DFT results

rock-salt YbS (space group Fm-3m); PBEsol (remark: the same as its TO mode, since it is a metal in this method); longitudinal optical phonon frequency at the Γ point: 241 cm-1 [experimental value: zone-centre LO phonon = 276 cm⁻¹ (77 K, IR)]
delafossite CrCuO2; PBEsol+U, on the crystal relaxed again in that (remark: the highest of several in any direction); longitudinal optical phonon frequency at the Γ point: 755 cm-1
tetragonal GaAgS2; LDA (remark: the highest of several in any direction); longitudinal optical phonon frequency at the Γ point: 390 cm-1
tetragonal BiOI; HSE06+D3 (remark: the highest of several in any direction); longitudinal optical phonon frequency at the Γ point: 523 cm-1
TmPO4 (space group I41/amd); r²SCAN (remark: the highest of several in any direction); longitudinal optical phonon frequency at the Γ point: 1192 cm-1
cubic SrTiO3 (space group Pm-3m); r2SCAN+rVV10 (remark: the highest of several); longitudinal optical phonon frequency at the Γ point: 785 cm-1
corundum-type Cr2O3; PBEsol (remark: the highest of several in any direction); longitudinal optical phonon frequency at the Γ point: 667 cm-1
matlockite-type BiOCl; revPBE (remark: it relaxed far from the starting structure; the highest of several in any direction); longitudinal optical phonon frequency at the Γ point: 503 cm-1
spinel ZnGa2O4 (space group Fd-3m); BLYP (remark: the highest of several); longitudinal optical phonon frequency at the Γ point: 604 cm-1
trigonal ZrLi2F6; BLYP (remark: the highest of several in any direction); longitudinal optical phonon frequency at the Γ point: 591 cm-1
BiCu3S3 (space group P212121); r²SCAN (remark: the highest of several in any direction); longitudinal optical phonon frequency at the Γ point: 346 cm-1
ilmenite NiTiO3 (space group R-3); PBEsol+U, on the crystal relaxed again in that, with a U of 6.2 eV on Ni (remark: the highest of several in any direction); longitudinal optical phonon frequency at the Γ point: 760 cm-1
geikielite (TiMgO3) (space group R-3); BLYP (remark: the highest of several in any direction); longitudinal optical phonon frequency at the Γ point: 767 cm-1
ErPO4 (space group I41/amd); HSEsol (remark: the highest of several in any direction); longitudinal optical phonon frequency at the Γ point: 1225 cm-1
orthorhombic K3SbS4; BLYP (remark: the highest of several in any direction); longitudinal optical phonon frequency at the Γ point: 352 cm-1
double perovskite WMgBa2O6 (space group Fm-3m); r²SCAN (remark: the highest of several); longitudinal optical phonon frequency at the Γ point: 707 cm-1